Relaxed structures from a DFT study of interstitial Al in MgZn7Se8 (F-43m)

They can include metastable forms and reference structures, such as a clean host or a free molecule. Learned potentials proposed many of the starting structures, and made any amorphous part.

A periodic cell (AlMg8Se64Zn56, charge +2, atomic moments summing to 0.6 μB), relaxed in r2SCAN:
129
Lattice="-11.4043 0 11.4043 0 11.4043 11.4043 -11.4043 11.4043 0" pbc="T T T"
Mg -5.596 5.805 0.208
Zn -0.019 2.823 2.836
Zn -8.582 11.387 2.837
Zn -5.669 2.787 2.931
Zn -8.619 5.736 2.931
Zn -2.819 5.689 2.883
Zn -5.718 8.588 2.883
Zn -14.248 11.375 2.872
Se -4.274 4.276 4.283
Se -7.129 7.13 4.283
Se -9.99 9.966 4.276
Se -12.841 12.819 4.276
Zn -8.56 2.846 5.735
Zn -5.712 5.696 5.718
Mg -0.039 5.667 5.667
Zn -8.58 8.543 5.706
Zn -2.859 8.549 5.701
Zn -11.436 11.374 5.685
Mg -5.737 11.365 5.669
Zn -14.268 14.231 5.706
Zn -8.634 14.177 5.66
Se -7.135 4.27 7.135
Se -4.281 7.125 7.125
Se -12.849 9.959 7.125
Se -10.011 12.797 7.136
Se -9.957 7.146 7.162
Se -7.169 9.929 7.162
Se -15.662 12.852 7.162
Se -12.881 15.641 7.161
Zn -5.607 14.032 8.448
Zn -8.781 17.207 8.449
Zn -14.251 5.722 8.528
Zn -11.429 8.53 8.535
Zn -17.088 8.56 8.528
Zn -8.631 11.314 8.516
Zn -14.28 11.382 8.535
Zn -11.497 14.179 8.516
Zn -11.41 2.845 8.565
Zn -5.718 2.838 8.554
Zn -8.568 5.691 8.555
Zn -2.88 5.691 8.555
Zn -5.716 8.529 8.556
Zn -0.041 8.586 8.577
Zn -19.967 11.402 8.564
Zn -2.822 11.369 8.58
Zn -6.91 15.9 9.645
Se -7.169 7.142 9.944
Se -15.666 15.638 9.941
Se -9.99 4.264 9.98
Se -12.845 7.109 9.978
Se -9.972 9.907 9.956
Se -15.699 9.963 9.978
Se -4.281 9.96 9.976
Se -7.137 12.746 9.979
Se -18.546 12.818 9.98
Se -12.9 12.835 9.956
Se -10.062 15.67 9.98
Se -12.849 18.528 9.974
Al -8.434 14.374 11.309
Zn -8.567 2.841 11.402
Zn -11.414 5.685 11.398
Zn -8.562 8.514 11.399
Zn -14.208 8.604 11.38
Zn -17.128 11.397 11.398
Mg -11.375 11.432 11.384
Zn -14.297 14.247 11.398
Zn -2.857 14.21 11.449
Mg -17.121 17.089 11.407
Zn -14.267 19.949 11.423
Zn -8.601 19.953 11.449
Mg -11.414 22.797 11.41
Zn -5.666 11.317 11.471
Zn -11.496 17.146 11.47
Se -12.854 4.262 12.827
Se -9.993 7.106 12.826
Se -7.147 9.944 12.839
Se -18.547 9.953 12.825
Se -15.703 12.815 12.826
Se -9.838 12.973 12.75
Se -12.866 15.663 12.837
Se -15.553 7.255 12.944
Se -12.827 9.983 12.85
Se -21.363 12.85 12.858
Se -4.29 12.804 12.852
Se -18.582 15.631 12.863
Se -7.157 15.652 12.94
Se -10.004 18.516 12.851
Se -15.662 18.551 12.861
Se -12.871 21.34 12.865
Zn -8.571 5.679 14.24
Zn -11.399 8.558 14.234
Zn -14.254 11.413 14.235
Zn -8.527 11.423 14.231
Zn -17.133 14.239 14.242
Zn -11.392 14.288 14.231
Zn -14.282 17.112 14.267
Zn -17.102 19.934 14.264
Zn -11.435 19.963 14.276
Se -12.852 7.178 15.647
Se -15.631 9.957 15.646
Se -9.975 10.009 15.64
Se -18.591 12.844 15.642
Se -12.802 12.836 15.641
Se -21.367 15.623 15.639
Se -7.177 12.846 15.672
Se -9.961 15.629 15.671
Se -15.705 15.664 15.673
Se -18.549 18.51 15.672
Se -12.877 18.548 15.654
Se -15.661 21.334 15.652
Zn -8.532 8.596 17.05
Zn -11.397 11.416 17.095
Zn -14.217 14.28 17.052
Zn -17.084 17.132 17.075
Mg -11.428 17.1 17.123
Zn -14.259 19.954 17.094
Mg -17.109 22.783 17.122
Se -12.83 9.982 18.517
Se -15.574 12.778 18.48
Se -9.99 12.819 18.547
Se -18.559 15.655 18.506
Se -15.69 18.522 18.529
Se -21.436 18.641 18.476
Se -12.882 15.633 18.581
Se -18.58 21.333 18.579
Se -12.883 12.863 21.365
Se -15.703 15.646 21.352
Se -18.564 18.508 21.353
Se -21.349 21.327 21.361

A periodic cell (AlMg8Se64Zn56, charge +2, atomic moments summing to 0.6 μB), relaxed in r2SCAN:
129
Lattice="-11.4043 0 11.4043 0 11.4043 11.4043 -11.4043 11.4043 0" pbc="T T T"
Zn -2.749 2.772 0.071
Mg -5.692 5.707 0.066
Zn -8.635 8.658 0.077
Zn -14.243 11.395 2.849
Zn -5.675 2.811 2.882
Zn -8.601 5.738 2.879
Zn -11.419 8.569 2.853
Se -4.282 4.278 4.261
Se -7.127 7.123 4.26
Se -9.978 9.977 4.265
Se -12.833 12.831 4.264
Zn -14.161 8.644 5.592
Zn -8.645 14.162 5.577
Zn -2.855 2.848 5.69
Zn -5.708 5.7 5.696
Mg -0.008 5.697 5.688
Zn -8.559 8.553 5.689
Zn -11.42 11.391 5.677
Mg -5.707 11.392 5.686
Se -7.135 4.269 7.105
Se -4.275 7.131 7.101
Se -9.942 7.156 7.144
Se -12.822 9.988 7.129
Se -9.997 12.815 7.111
Se -15.653 12.866 7.145
Se -7.162 9.945 7.151
Se -12.865 15.649 7.15
Zn -8.558 0.02 8.548
Zn -11.384 2.847 8.547
Zn -5.71 2.855 8.53
Zn -14.146 5.712 8.543
Zn -8.551 5.697 8.531
Zn -2.871 5.701 8.528
Zn -11.393 8.548 8.527
Zn -5.708 8.536 8.53
Zn -0.019 8.563 8.55
Zn -14.264 11.418 8.531
Zn -8.601 11.361 8.508
Zn -2.844 11.385 8.55
Zn -11.45 14.214 8.511
Zn -5.692 14.191 8.537
Zn -8.608 17.119 8.544
Zn -17.104 8.651 8.552
Se -7.158 7.148 9.921
Se -9.951 9.934 9.938
Se -12.873 12.857 9.94
Se -15.659 15.65 9.918
Se -9.974 4.275 9.959
Se -12.816 7.143 9.985
Se -15.668 9.99 9.984
Se -4.287 9.97 9.958
Se -18.534 12.834 9.959
Se -7.171 12.834 10.007
Se -9.972 15.638 10.007
Se -12.839 18.523 9.956
Zn -8.559 2.848 11.384
Zn -11.381 5.697 11.389
Mg -5.709 5.693 11.379
Zn -8.55 8.523 11.368
Zn -2.858 8.549 11.392
Zn -14.254 8.559 11.407
Zn -17.116 11.429 11.391
Mg -11.423 11.384 11.372
Zn -5.671 11.362 11.433
Mg -0.003 11.401 11.399
Al -8.564 14.246 11.405
Zn -14.288 14.26 11.368
Zn -11.45 17.144 11.434
Se -12.815 4.294 12.831
Se -9.977 7.128 12.812
Se -18.52 9.999 12.835
Se -7.137 9.957 12.807
Se -15.681 12.832 12.811
Se -4.275 12.817 12.831
Se -21.352 12.863 12.847
Se -9.929 12.881 12.83
Se -18.57 15.644 12.836
Se -7.206 15.604 12.848
Se -12.852 15.672 12.804
Se -9.998 18.541 12.834
Se -15.657 18.557 12.838
Se -12.871 21.344 12.847
Se -15.641 7.171 12.876
Se -12.86 9.949 12.858
Zn -11.41 2.84 14.234
Zn -8.559 5.69 14.213
Zn -11.407 8.542 14.233
Zn -5.697 8.543 14.227
Zn -19.969 11.406 14.238
Zn -14.269 11.406 14.231
Zn -17.121 14.251 14.214
Zn -14.266 17.114 14.227
Zn -14.247 5.706 14.26
Zn -17.111 8.569 14.26
Zn -8.518 11.368 14.263
Zn -11.446 14.296 14.261
Se -12.856 7.161 15.639
Se -15.645 9.951 15.636
Se -18.553 12.843 15.615
Se -7.168 12.854 15.64
Se -9.951 15.638 15.638
Se -21.37 15.659 15.613
Se -15.674 15.657 15.647
Se -18.555 18.538 15.649
Se -12.853 18.546 15.618
Se -15.666 21.358 15.617
Se -9.988 9.977 15.658
Se -12.829 12.82 15.656
Zn -17.101 17.112 16.977
Zn -14.257 8.553 17.082
Zn -8.568 8.553 17.088
Zn -11.411 11.401 17.098
Mg -5.703 11.402 17.103
Zn -14.258 14.243 17.085
Zn -8.559 14.249 17.103
Mg -11.402 17.104 17.1
Se -12.836 9.971 18.515
Se -9.983 12.823 18.513
Se -18.589 15.614 18.467
Se -12.859 15.622 18.546
Se -15.623 18.58 18.464
Se -18.587 21.348 18.549
Se -15.646 12.845 18.556
Se -21.362 18.563 18.56
Zn -17.102 17.125 19.914
Se -12.851 12.848 21.324
Se -21.365 21.363 21.324
Se -15.605 15.602 21.391
Se -18.613 18.607 21.412

A periodic cell (AlMg8Se64Zn56, charge +3), relaxed in r2SCAN:
129
Lattice="-11.4043 0 11.4043 0 11.4043 11.4043 -11.4043 11.4043 0" pbc="T T T"
Zn -2.74 2.758 0.12
Mg -5.698 5.702 0.134
Zn -8.651 8.67 0.12
Zn -0.01 2.834 2.84
Zn -8.57 11.397 2.842
Zn -5.681 2.805 2.911
Zn -8.602 5.727 2.911
Zn -2.851 5.709 2.892
Zn -11.413 8.57 2.858
Zn -5.698 8.555 2.89
Zn -14.239 11.396 2.857
Se -4.289 4.275 4.283
Se -7.129 7.116 4.283
Se -9.977 9.969 4.279
Se -12.839 12.831 4.28
Zn -14.113 8.695 5.561
Zn -8.686 14.123 5.563
Mg -5.702 0.012 5.714
Zn -8.552 2.853 5.736
Zn -2.858 2.851 5.709
Mg -11.389 5.698 5.717
Zn -5.708 5.701 5.722
Mg -0.023 5.694 5.705
Zn -8.556 8.55 5.709
Zn -2.855 8.552 5.713
Zn -11.421 11.388 5.681
Mg -5.707 11.38 5.708
Se -7.13 4.274 7.138
Se -4.279 7.127 7.131
Se -9.996 12.812 7.135
Se -9.938 7.157 7.167
Se -7.164 9.939 7.174
Se -12.824 9.984 7.153
Se -15.652 12.87 7.166
Se -12.87 15.645 7.173
Zn -11.381 8.546 8.55
Zn -17.088 8.726 8.55
Zn -8.606 11.345 8.528
Zn -5.711 14.137 8.548
Zn -11.466 14.205 8.529
Zn -8.559 0.029 8.567
Zn -11.379 2.847 8.57
Zn -5.707 2.855 8.559
Zn -14.087 5.728 8.55
Zn -8.552 5.701 8.56
Zn -2.871 5.698 8.556
Zn -5.71 8.536 8.557
Zn -0.031 8.558 8.565
Zn -14.265 11.431 8.551
Zn -2.847 11.378 8.568
Zn -8.676 17.104 8.551
Se -7.162 7.154 9.947
Se -15.652 15.644 9.945
Se -9.975 4.273 9.983
Se -12.807 7.151 10.014
Se -9.953 9.932 9.96
Se -15.659 10.002 10.011
Se -4.288 9.972 9.98
Se -18.535 12.834 9.982
Se -7.178 12.821 10.025
Se -12.874 12.855 9.962
Se -9.986 15.629 10.025
Se -12.838 18.521 9.979
Zn -8.556 2.851 11.405
Zn -11.376 5.694 11.411
Mg -5.707 5.693 11.399
Zn -8.555 8.525 11.397
Zn -14.252 8.563 11.434
Zn -2.858 8.551 11.407
Zn -5.678 11.349 11.45
Zn -17.116 11.435 11.411
Mg -11.424 11.383 11.391
Mg 0 11.4 11.402
Al -8.567 14.242 11.421
Zn -14.283 14.255 11.399
Zn -11.462 17.134 11.45
Se -12.831 4.3 12.847
Se -9.986 7.13 12.836
Se -18.507 9.977 12.846
Se -7.143 9.965 12.831
Se -15.68 12.824 12.837
Se -4.288 12.822 12.841
Se -9.932 12.876 12.845
Se -12.844 15.667 12.831
Se -9.984 18.52 12.838
Se -15.634 7.174 12.9
Se -12.859 9.953 12.88
Se -21.352 12.859 12.859
Se -18.57 15.643 12.858
Se -7.215 15.593 12.874
Se -15.653 18.56 12.854
Se -12.867 21.344 12.858
Zn -8.565 5.689 14.223
Zn -5.702 8.545 14.228
Zn -17.123 14.244 14.225
Zn -14.263 17.112 14.231
Zn -11.411 8.549 14.259
Zn -14.263 11.404 14.26
Zn -8.525 11.379 14.282
Zn -11.433 14.287 14.281
Se -18.553 12.839 15.637
Se -21.371 15.658 15.633
Se -12.85 18.538 15.637
Se -15.673 21.358 15.633
Se -12.862 7.168 15.66
Se -15.64 9.947 15.658
Se -9.992 9.986 15.675
Se -12.826 12.822 15.677
Se -7.176 12.858 15.663
Se -15.665 15.648 15.651
Se -9.948 15.629 15.661
Se -18.568 18.551 15.651
Zn -17.097 17.121 16.918
Zn -8.575 8.561 17.1
Zn -11.408 11.408 17.116
Zn -14.254 14.243 17.102
Se -12.831 9.979 18.539
Se -9.986 12.824 18.541
Se -18.544 15.672 18.519
Se -15.667 18.547 18.512
Se -15.643 12.838 18.568
Se -12.85 15.619 18.559
Se -21.377 18.571 18.565
Se -18.597 21.365 18.553
Zn -17.087 17.122 19.902
Se -12.872 12.865 21.343
Se -15.668 15.667 21.343
Se -18.54 18.54 21.341
Se -21.346 21.339 21.337

A periodic cell (AlMg8Se64Zn56, charge +1), relaxed in r2SCAN:
129
Lattice="-11.4043 0 11.4043 0 11.4043 11.4043 -11.4043 11.4043 0" pbc="T T T"
Mg -5.684 5.713 0.18
Zn -2.837 5.69 2.873
Zn -5.716 8.569 2.873
Zn -8.583 11.385 2.856
Zn -11.423 14.224 2.855
Zn -5.668 2.788 2.966
Zn -8.62 5.74 2.976
Se -4.261 4.273 4.307
Se -7.127 7.142 4.31
Se -9.998 9.962 4.292
Se -12.844 12.807 4.292
Zn -8.562 2.838 5.737
Zn -5.712 5.692 5.724
Mg -0.041 5.672 5.675
Zn -8.582 8.544 5.72
Zn -2.859 8.546 5.7
Zn -11.431 11.376 5.714
Mg -5.73 11.359 5.675
Zn -14.266 14.225 5.72
Zn -8.621 14.186 5.687
Se -7.138 4.263 7.142
Se -4.281 7.121 7.129
Se -12.854 9.952 7.144
Se -9.963 7.144 7.174
Se -7.166 9.917 7.162
Se -15.663 12.843 7.174
Se -10.009 12.796 7.162
Se -12.888 15.641 7.161
Zn -8.613 11.298 8.541
Zn -5.602 14.011 8.5
Zn -11.509 14.196 8.542
Zn -8.794 17.204 8.507
Zn -8.57 5.686 8.561
Zn -2.878 5.692 8.56
Zn -11.435 8.523 8.559
Zn -5.713 8.527 8.561
Zn -0.04 8.58 8.57
Zn -14.285 11.374 8.559
Zn -2.823 11.365 8.572
Zn -17.123 14.239 8.561
Zn -6.962 15.838 9.654
Se -7.169 7.137 9.95
Se -15.667 15.636 9.947
Se -9.992 4.255 9.986
Se -12.848 7.101 9.991
Se -9.981 9.898 9.97
Se -4.265 9.944 9.976
Se -15.704 9.958 9.99
Se -7.112 12.65 9.977
Se -18.551 12.814 9.986
Se -12.906 12.824 9.971
Se -10.155 15.694 9.986
Se -12.861 18.54 9.975
Al -8.29 14.517 11.212
Zn -11.417 5.676 11.409
Zn -8.563 8.512 11.409
Zn -14.228 8.582 11.399
Zn -17.133 11.391 11.409
Mg -11.344 11.461 11.409
Zn -19.974 14.239 11.411
Zn -14.296 14.244 11.409
Zn -2.859 14.212 11.445
Mg -17.121 17.087 11.415
Zn -14.267 19.946 11.431
Zn -8.596 19.948 11.446
Mg -11.417 22.789 11.418
Zn -5.669 11.293 11.46
Zn -11.519 17.141 11.463
Se -9.777 13.031 12.695
Se -12.848 4.252 12.842
Se -9.994 7.1 12.837
Se -18.555 9.958 12.841
Se -12.828 9.98 12.842
Se -15.707 12.812 12.837
Se -15.603 7.204 12.905
Se -7.147 9.934 12.854
Se -21.366 12.844 12.869
Se -4.3 12.799 12.857
Se -18.584 15.628 12.869
Se -12.876 15.66 12.854
Se -15.663 18.547 12.871
Se -10.007 18.505 12.859
Se -12.875 21.335 12.878
Se -7.162 15.656 13.083
Zn -11.402 8.563 14.239
Zn -14.245 11.408 14.239
Zn -8.538 11.465 14.192
Zn -11.346 14.274 14.191
Zn -17.134 14.238 14.255
Zn -19.975 17.081 14.255
Zn -14.283 17.102 14.279
Zn -17.11 19.93 14.275
Zn -11.429 19.952 14.278
Zn -14.26 22.783 14.277
Se -12.859 7.174 15.64
Se -15.632 9.946 15.637
Se -9.968 10.021 15.623
Se -12.785 12.839 15.623
Se -18.59 12.84 15.654
Se -7.178 12.827 15.693
Se -21.369 15.62 15.652
Se -9.979 15.624 15.696
Se -15.703 15.659 15.683
Se -18.551 18.51 15.682
Se -12.881 18.547 15.662
Se -15.662 21.328 15.66
Zn -14.21 14.264 17.05
Zn -8.546 8.599 17.05
Zn -11.397 11.413 17.085
Zn -17.096 17.118 17.09
Mg -11.437 17.097 17.135
Zn -14.266 19.945 17.111
Mg -17.111 22.773 17.133
Se -12.827 9.98 18.51
Se -15.572 12.78 18.481
Se -18.551 15.652 18.495
Se -15.694 18.516 18.543
Se -21.428 18.635 18.483
Se -9.994 12.811 18.55
Se -12.88 15.623 18.581
Se -18.588 21.33 18.58
Zn -11.415 14.239 19.972
Zn -14.254 17.103 19.952
Zn -17.11 19.958 19.952
Zn -19.972 22.797 19.972
Se -12.879 12.848 21.368
Se -15.655 15.626 21.351
Se -18.579 18.553 21.358
Se -21.361 21.328 21.365

A periodic cell (AlMg4Se32Zn28, charge +3), relaxed in r2SCAN with forces of up to 0.17 eV/Å left:
65
Lattice="0 11.4043 0 -11.4043 0 0 0 0 11.4043" pbc="T T T"
Zn -8.541 2.801 0.013
Se -9.909 1.371 1.439
Se -1.395 4.246 1.418
Se -4.224 1.317 1.487
Se -7.147 4.183 1.457
Se -9.942 7.081 1.451
Se -4.257 7.116 1.454
Se -7.14 9.921 1.454
Se -1.468 9.876 1.489
Zn -11.233 2.81 2.802
Zn -2.858 2.895 2.834
Zn -5.733 8.471 2.828
Zn -5.861 2.814 2.938
Zn -8.528 5.624 2.864
Zn -2.838 5.81 2.871
Zn -11.366 8.463 2.892
Al -2.842 11.225 2.86
Zn -8.555 11.353 2.876
Se -1.471 1.324 4.227
Se -4.216 9.874 4.229
Se -7.181 1.371 4.295
Se -9.923 4.184 4.262
Se -4.274 4.24 4.304
Se -7.127 7.083 4.278
Se -1.424 7.117 4.282
Se -9.966 9.916 4.276
Zn -8.553 2.797 5.734
Mg -11.372 5.64 5.73
Zn -8.551 8.493 5.729
Zn -2.819 8.468 5.744
Mg -5.709 11.326 5.735
Zn -2.898 2.804 5.876
Zn -5.838 5.797 5.87
Zn -11.24 11.198 5.879
Se -9.961 1.382 7.16
Se -4.265 1.371 7.202
Se -7.126 4.21 7.153
Se -1.434 4.183 7.178
Se -9.931 7.104 7.174
Se -4.25 7.08 7.163
Se -7.156 9.87 7.177
Se -1.435 9.918 7.152
Zn -11.391 2.804 8.576
Zn -5.699 2.796 8.576
Zn -2.834 5.621 8.575
Zn -8.548 5.657 8.572
Zn -11.375 8.496 8.559
Zn -5.718 8.486 8.577
Zn -8.547 11.32 8.572
Zn -2.845 11.351 8.577
Se -1.42 1.374 9.938
Se -7.136 1.385 9.978
Se -9.96 4.217 9.991
Se -4.244 4.183 9.955
Se -7.154 7.096 9.957
Se -1.428 7.09 9.974
Se -9.932 9.871 9.957
Se -4.258 9.914 9.978
Zn -5.879 11.176 11.241
Zn -2.8 2.798 11.262
Zn -11.259 5.798 11.282
Mg -5.704 5.643 11.399
Zn -8.533 8.491 11.395
Zn -2.881 8.467 11.391
Mg -11.375 11.329 11.398

A periodic cell (AlMg4Se32Zn28, charge +2, atomic moments summing to 0.6 μB), relaxed in r2SCAN with forces of up to 0.16 eV/Å left:
65
Lattice="0 11.4043 0 -11.4043 0 0 0 0 11.4043" pbc="T T T"
Mg -11.395 0.003 0.016
Zn -2.821 8.572 0.034
Zn -2.916 2.761 0.094
Zn -0.11 5.689 0.093
Zn -8.635 8.475 0.097
Zn -5.707 11.289 0.095
Mg -5.615 5.783 0.231
Se -9.854 1.546 1.369
Se -4.34 1.364 1.49
Se -1.494 4.224 1.467
Se -10.035 7.053 1.492
Se -7.174 9.904 1.467
Se -1.439 9.96 1.488
Se -7.179 4.215 1.559
Se -4.173 7.225 1.573
Zn -8.576 11.381 2.849
Zn -0.021 2.82 2.85
Zn -2.86 5.668 2.933
Zn -5.734 8.533 2.932
Zn -0.04 8.532 2.891
Zn -2.867 11.359 2.89
Zn -5.717 2.759 2.961
Zn -8.633 5.676 2.961
Se -7.22 1.405 4.294
Se -1.415 1.39 4.27
Se -9.993 4.176 4.293
Se -4.308 4.239 4.316
Se -7.156 7.084 4.319
Se -1.477 7.14 4.284
Se -4.26 9.919 4.282
Se -10.008 9.985 4.267
Zn -8.658 2.74 5.733
Zn -2.828 2.824 5.68
Mg -0.064 5.646 5.722
Zn -5.706 5.683 5.732
Zn -2.876 8.522 5.73
Zn -8.574 8.569 5.674
Mg -5.751 11.333 5.723
Zn -0.04 11.357 5.724
Se -4.193 1.358 7.112
Se -7.173 4.223 7.144
Se -10.039 7.205 7.109
Se -10.036 1.36 7.19
Se -1.508 4.202 7.207
Se -4.305 7.095 7.156
Se -7.198 9.889 7.206
Se -1.455 9.943 7.153
Zn -5.64 2.594 8.486
Zn -8.804 5.755 8.481
Zn -0.116 2.746 8.563
Zn -2.894 5.68 8.572
Zn -5.718 8.508 8.574
Zn -0.077 8.524 8.594
Zn -8.654 11.279 8.568
Zn -2.875 11.319 8.595
Zn -6.949 4.451 9.702
Se -7.168 1.306 10.016
Se -1.54 1.412 10
Se -10.091 4.229 10.015
Se -4.325 4.202 9.981
Se -7.195 7.071 9.979
Se -1.472 7.083 10.012
Se -9.986 9.854 10.005
Se -4.313 9.925 10.017
Al -8.46 2.938 11.338

A periodic cell (AlMg4Se32Zn28, charge +3), relaxed in HSE06:
65
Lattice="0 11.4043 0 -11.4043 0 0 0 0 11.4043" pbc="T T T"
Mg -0.063 11.335 0.014
Al -8.617 2.781 0.066
Zn -0.077 5.656 0.082
Zn -2.889 8.509 0.068
Zn -5.74 11.323 0.082
Zn -2.816 2.699 0.163
Mg -5.748 5.648 0.183
Zn -8.7 8.582 0.165
Se -9.986 1.413 1.475
Se -4.34 1.361 1.482
Se -7.26 4.137 1.5
Se -1.485 4.234 1.485
Se -10.038 7.054 1.482
Se -4.278 7.12 1.522
Se -7.161 9.912 1.485
Se -1.492 9.906 1.503
Zn -5.742 2.754 2.921
Zn -0.083 2.815 2.916
Zn -8.643 5.654 2.923
Zn -2.911 5.657 2.911
Zn -5.739 8.487 2.913
Zn -0.059 8.505 2.904
Zn -8.583 11.316 2.915
Zn -2.892 11.339 2.904
Se -7.197 1.38 4.296
Se -1.473 1.37 4.321
Se -10.017 4.197 4.296
Se -4.316 4.197 4.301
Se -7.199 7.079 4.301
Se -1.491 7.082 4.292
Se -10.028 9.925 4.32
Se -4.312 9.906 4.293
Zn -8.738 2.657 5.636
Zn -5.751 5.643 5.596
Zn -2.772 8.624 5.634
Zn -2.896 2.783 5.748
Zn -8.614 8.5 5.749
Zn -0.058 11.341 5.745
Mg -0.05 5.648 5.763
Mg -5.745 11.347 5.762
Se -10.043 1.356 7.202
Se -4.293 1.392 7.208
Se -7.186 4.209 7.167
Se -1.485 4.173 7.198
Se -10.005 7.102 7.21
Se -4.308 7.086 7.155
Se -7.224 9.913 7.199
Se -1.464 9.934 7.204
Zn -5.757 2.684 8.605
Zn -0.079 2.761 8.596
Zn -8.713 5.637 8.605
Zn -5.738 5.66 8.557
Zn -2.759 5.653 8.6
Zn -0.053 8.484 8.605
Zn -5.743 8.638 8.6
Zn -8.637 11.319 8.595
Zn -2.913 11.345 8.604
Se -1.525 1.402 9.993
Se -4.321 4.214 9.993
Se -7.183 7.077 9.992
Se -1.458 7.081 10.047
Se -9.994 9.873 9.993
Se -4.317 9.94 10.048
Se -7.227 1.378 10.077
Se -10.021 4.17 10.077

A periodic cell (AlMg4Se32Zn28, charge +2, net moment 1 μB), relaxed in HSE06:
65
Lattice="0 11.4043 0 -11.4043 0 0 0 0 11.4043" pbc="T T T"
Mg -0.065 11.333 0.033
Zn -2.816 2.717 0.132
Al -8.612 2.787 0.062
Mg -5.748 5.649 0.109
Zn -0.068 5.658 0.094
Zn -2.896 8.501 0.065
Zn -8.679 8.582 0.131
Zn -5.739 11.33 0.095
Se -9.98 1.418 1.479
Se -4.325 1.357 1.489
Se -7.247 4.149 1.487
Se -1.474 4.229 1.492
Se -10.041 7.072 1.49
Se -4.293 7.104 1.512
Se -7.168 9.922 1.492
Se -1.5 9.898 1.511
Zn -5.741 2.747 2.919
Zn -0.083 2.821 2.918
Zn -8.651 5.656 2.919
Zn -2.908 5.651 2.906
Zn -5.746 8.489 2.907
Zn -0.063 8.496 2.911
Zn -8.576 11.315 2.917
Zn -2.902 11.334 2.911
Se -7.204 1.374 4.286
Se -1.473 1.365 4.319
Se -10.024 4.192 4.285
Se -4.322 4.199 4.304
Se -7.197 7.074 4.303
Se -1.494 7.077 4.293
Se -10.03 9.925 4.32
Se -4.318 9.902 4.294
Zn -5.758 5.638 5.639
Zn -8.699 2.697 5.651
Zn -2.807 8.589 5.656
Zn -0.066 11.332 5.75
Zn -2.899 2.783 5.751
Mg -0.045 5.644 5.759
Zn -8.612 8.497 5.752
Mg -5.751 11.352 5.758
Se -7.239 4.157 7.097
Se -4.28 7.117 7.125
Se -10.044 1.353 7.175
Se -4.303 1.399 7.216
Se -1.485 4.176 7.204
Se -9.998 7.093 7.217
Se -7.221 9.913 7.204
Se -1.473 9.925 7.198
Zn -0.071 2.748 8.591
Zn -5.75 2.755 8.604
Zn -8.64 5.647 8.604
Zn -5.755 5.641 8.575
Zn -2.799 5.644 8.609
Zn -0.052 8.488 8.604
Zn -5.752 8.599 8.609
Zn -8.65 11.327 8.591
Zn -2.908 11.346 8.604
Se -1.502 1.381 9.995
Se -1.457 7.074 10.045
Se -10.017 9.895 9.995
Se -4.322 9.94 10.046
Se -7.218 1.391 10.066
Se -10.008 4.18 10.064
Se -4.236 4.152 10.055
Se -7.244 7.162 10.055

A periodic cell (AlMg4Se32Zn28, charge +1), relaxed in HSE06 with forces of up to 0.11 eV/Å left:
65
Lattice="0 11.4043 0 -11.4043 0 0 0 0 11.4043" pbc="T T T"
Mg -11.365 0.031 0.031
Zn -2.834 8.563 0.038
Zn -2.917 2.776 0.074
Zn -0.132 5.687 0.079
Zn -8.621 8.478 0.075
Zn -5.709 11.264 0.08
Mg -5.689 5.707 0.222
Se -9.806 1.593 1.312
Se -4.343 1.362 1.486
Se -1.5 4.219 1.475
Se -10.035 7.053 1.487
Se -4.211 7.187 1.535
Se -7.178 9.897 1.476
Se -1.43 9.967 1.47
Se -7.158 4.239 1.695
Zn -8.577 0.02 2.815
Zn -11.379 2.822 2.817
Zn -2.881 5.667 2.918
Zn -5.731 8.518 2.919
Zn -0.037 8.533 2.88
Zn -2.865 11.359 2.881
Zn -5.709 2.753 2.997
Zn -8.643 5.687 2.998
Se -1.402 1.394 4.249
Se -10.002 9.997 4.248
Se -7.214 1.383 4.327
Se -10.013 4.183 4.329
Se -4.299 4.246 4.336
Se -7.152 7.1 4.336
Se -1.487 7.138 4.274
Se -4.259 9.912 4.276
Zn -2.816 2.827 5.675
Zn -5.721 5.678 5.748
Mg -0.085 5.657 5.725
Zn -2.886 8.511 5.734
Zn -8.571 8.582 5.674
Mg -5.741 11.313 5.726
Zn -0.032 11.365 5.718
Zn -8.646 2.748 5.76
Se -4.176 1.335 7.09
Se -7.173 4.222 7.147
Se -10.063 7.221 7.089
Se -1.457 9.94 7.139
Se -10.041 1.355 7.211
Se -1.51 4.211 7.196
Se -4.305 7.092 7.167
Se -7.188 9.888 7.195
Zn -5.619 2.564 8.515
Zn -8.833 5.777 8.512
Zn -0.132 2.762 8.583
Zn -2.901 5.664 8.587
Zn -5.735 8.497 8.586
Zn -0.089 8.528 8.598
Zn -8.635 11.264 8.585
Zn -2.87 11.307 8.598
Zn -6.996 4.402 9.702
Se -7.133 1.23 9.998
Se -1.536 1.388 10.012
Se -4.301 4.196 9.982
Se -10.165 4.264 9.997
Se -7.201 7.095 9.982
Se -1.492 7.096 10.008
Se -10.009 9.86 10.013
Se -4.302 9.904 10.007
Al -8.321 3.073 11.257
